Computed values

According to RPBE//r2SCAN+rVV10, the ligand transfer F* + WCl6 → Cl* + WFCl5, which hands Cl to a top Si atom (originally bonded to 3 O and 1 F) on α-cristobalite SiO2(101) with 4.9 F atoms per nm² (1.63 nm² cell) (remark: not checked against measurements) has a ΔE_ads before reaction (negative if bound) of 0.32 eV, a ΔE (separated reactants → separated products) of 0.27 eV, a reaction energy with products still adsorbed, relative to the separated reactants of 0.58 eV and an energy to desorb the gaseous product of -0.32 eV.

At the PBEsol on HSE06 geometries level, Si on Zr's site next to a vacancy of O in monoclinic ZrO2 (P21/c) (charge -1, spin 1/2, on the O site with 3 Zr at a mean 2.09 Å, about C1 symmetry, nucleus: Zr with 6 O at 2.03 to 2.20 Å, 3.45 Å from the atom with the most spin) shows a C_Q(⁹¹Zr) of -66.4 MHz and a net spin within the atom's Voronoi cell of 0.041 electrons.

At the PBEsol on HSE06 geometries level, a complex of substitutional C on the O site and substitutional Zn on the Al site in sapphire (Al2O3) (charge +2, spin 1/2, about C1 symmetry, nucleus: C with 2 O at 1.41 to 1.42 Å, 1 Zn at 2.11 Å and 1 Al at 2.18 Å, part of the defect and with the most spin) shows a carbon-13 contact hyperfine coupling of 83.4 MHz, a dipolar part of the ¹³C hyperfine interaction, (A∥ − A_iso)/2 of 63.0 MHz and a net spin within the atom's Voronoi cell of 0.544 electrons.

According to r2SCAN meta-GGA, 4H-SiC (P63mc) with a substitutional Tl concentration of 1.3×10²¹/cm³ (2.78% of C lattice sites) (periodic array of neutral dopants, site beside 4 Si (hexagonal), at the undoped r2SCAN lattice, site symmetry 3m) (remark: not checked against measurements; another form is close in energy, and other methods may prefer it) has an average Tl nearest-neighbor distance of 2.287 Å, a d_min(Tl–NN) of 2.274 Å, a longest Tl nearest-neighbor bond length of 2.291 Å, a Tl offset from the regular lattice position of 0.06 Å, a total spin moment per impurity of 0.62 μ_B and an average nearest-neighbor distance of the replaced atom in the undoped crystal of 1.886 Å.

At the r2SCAN ΔSCF on r2SCAN+rVV10 geometries level, a surface Al atom (bonded to 3 N, and to Cl of the adsorbate; 1.7 Å below the adsorbate-free surface's top heavy atom) beside reacted SiMe3Cl (split into C3H9Si (on F) and Cl (on Al)) on AlN(0001) with 0.75 F per top-layer Al atom (coverage 1.00 per nm²) (remark: its lab check passed, but had no case like this; the slab has an unscreened polarization field; the slab's own field lowers the top's lines by roughly 0.55 eV against the substrate's; other products may be lower) shows a ΔE_B(Al 2p3/2) relative to the substrate line of -0.09 eV and an Al 2p3/2 initial-state shift vs. the substrate line of -0.22 eV.

According to DD-RSH-CAM, substitutional Re on the Al site in monoclinic YAl3N4 (Cm, no. 8) (an ordered alloy, on the 2a site with 4 N neighbours at a mean 1.96 Å) (remark: spin-orbit coupling matters here, and is left out; less sure for a partly filled d or f shell; a charge may not be stable) has a (-1/-2) double acceptor level above the valence band of 4.10 eV and a (-1/-2) double acceptor level below the conduction band of 0.16 eV.

According to HSE06 hybrid DFT, a Si3≡Si• dangling bond near the HfSiO4/Si(001) interface (0.6 Å into the Si from interface 1, the upper (001) face of Si against HfSiO4, total charge 0, reaction: Si-H → H in one of that atom's back bonds) (remark: one path at one site in one model; this method missed its lab check) has a forward reaction barrier of 1.77 eV, an energy of the transition state relative to the final state of 0.15 eV and an energy of reaction (final minus initial state) of 1.63 eV.

According to r2SCAN+rVV10, Fe in an interstitial position in 1T-HfS2 (P-3m1, no. 164) has a net atomic charge of Fe from Bader analysis, defect charge state +3 of 1.37 e, a net atomic charge of Fe from Bader analysis, defect charge state +2 of 1.18 e, a net atomic charge of Fe from Bader analysis, defect charge state +1 of 0.95 e and a net atomic charge of Fe from Bader analysis, defect charge state 0 of 0.68 e.

At the optB88-vdW on rev-vdW-DF2 geometries level, an ordered monolayer of the phosphonic acid C2H7O3P (R-PO(OH)2 → RPO3H* + ½ H2, R = ethyl) on clean Al(111) single-crystal surface (4.84 molecules per nm², 1 per cell) (remark: not checked against measurements; a thicker slab binds a little more weakly) shows an average reaction energy per adsorbate (uncoated surface and gas as reference, negative = favourable) of -2.75 eV.

At the binary-encounter-Bethe (BEB) theory on Hartree-Fock orbitals with an ωB97M-V threshold level, gaseous BH2(AsH3) (name: (arsine)dihydridoboron) (remark: this method missed its lab check) shows a peak electron-impact total ionization cross section (TICS) of 8.27 Å².

At the G0W0@ωB97X-D3(BJ)//ωB97X-D3(BJ) level, gaseous HfCl4(py) (name: tetrachloro(pyridine)hafnium) (remark: not checked against measurements) shows a BE of occupied level 13 (levels counted from the highest, degeneracies grouped) of 14.1 eV, a BE of occupied level 14 (levels counted from the highest, degeneracies grouped) of 15.0 eV, a BE of occupied level 15 (levels counted from the highest, degeneracies grouped) of 15.6 eV, a BE of occupied level 16 (levels counted from the highest, degeneracies grouped) of 16.0 eV, a BE of occupied level 17 (levels counted from the highest, degeneracies grouped) of 17.2 eV and a BE of occupied level 18 (levels counted from the highest, degeneracies grouped) of 17.3 eV.

According to HSE06 on r2SCAN geometries (VASP), Ti solute atom at an B lattice site, coherent TB on (111), in cubic BP (F-43m, no. 216) (a rotation twin, charge +1) (remark: not checked against measurements; uncertain by about 0.005 eV from the potential step across the fault) has a dopant segregation energy at the site closest to the fault plane, taken from the side of the polar fault with the lower dopant energy, negative values meaning segregation is favored of 0.187 eV and a dopant segregation energy at the most favorable site near the fault, taken from the side of the polar fault with the lower dopant energy, negative values meaning segregation is favored of -0.258 eV.

At the HSE06+D3(BJ)//r2SCAN+rVV10 level, a single Zn adatom on Si(111), with one Cl on each top Si atom (remark: the same calculation in r2SCAN+rVV10 missed its lab check on metal adatoms) shows an E_ad, free-atom reference (negative for exothermic adsorption) of -0.196 eV.

At the r2SCAN + harmonic transition-state theory level, diffusion of interstitial Br in cubic Ni3Si (Pm-3m, no. 221) (at rest Br takes a site of Si and pushes that atom out, under 1 bar each of HBr and H2, as if the solution stayed dilute and no compound formed) (remark: not checked against measurements; the small cell strains the interstitial, raising its energy; the small cell strains the saddle, raising its energy; one saddle of the network is mostly a move of host atoms, with an assumed prefactor; reaching this path from the most stable site may cost more) shows a base-10 logarithm of the permeability in atoms per meter per second at 100 °C of -105.2, a base-10 logarithm of the permeability in atoms per meter per second at 400 °C of -50.7 and a base-10 logarithm of the permeability in atoms per meter per second at 800 °C of -25.4.

At the r2SCAN meta-GGA level, Ar at the Σ9 (114)[1-10] symmetric tilt grain boundary in bcc Mo (one solute atom per 0.84 nm²) (remark: not checked against measurements) shows a segregation energy to the free surface, referenced to a substitutional solute in bulk Mo, most favourable site on either fracture surface (negative favours segregation) of -8.64 eV.

According to HSE06 hybrid DFT, interstitial C near the interface of nitrided SiO2 on 4H-SiC(11-20) (0.9 Å into the 4H-SiC from interface 2, bonded to 1 C + 2 Si at charge +2, bonded to 4 Si at charge -2) (remark: one site in one model; a metastable level; the defect moves or rebonds away from this site; not converged with the cell's size; this method missed its lab check) has a thermodynamic transition level ε(-1/-2) relative to the valence band maximum of amorphous SiO2 of 4.56 eV and a trap level (-1/-2) below E_C of a-SiO2 of 2.92 eV.